## hafnium nickel germanide (HfNi6Ge4) in P-6m2
r2SCAN results
unscreened plasma energy of free electrons: 2.86 eV
least unscreened plasma energy over polarisations: 2.72 eV
lowest plasmon: 18.67 eV
sunlight absorbed by an opaque piece: 46 %
daylight through a 10 nm film: 25 %
width of hyperbolic range: 0.00 eV

## Ca2Mg2Zn intermetallic in C2/c
r2SCAN results
unscreened plasma energy of free electrons: 3.84 eV
least unscreened plasma energy over polarisations: 2.95 eV
lowest plasmon: 10.27 eV
plasmonic quality −ε1/ε2 at 633 nm: 1.5
sunlight absorbed by an opaque piece: 24 %
daylight through a 10 nm film: 41 %